monoclinic BiSb3Se6 (P2_1/m) | MS1 | electron effective mass m*: 0.19 m₀
trigonal Ba2CdZnO2S2 (P3m1) | PBEsol+D3(BJ) | electron effective mass m*: 0.24 m₀
tetragonal SrSe3 (P-42_1m) | DFT (PBEsol) | electron effective mass m*: 0.45 m₀
trigonal GaTeSiAs (P3m1) | GAM | electron effective mass m*: 0.12 m₀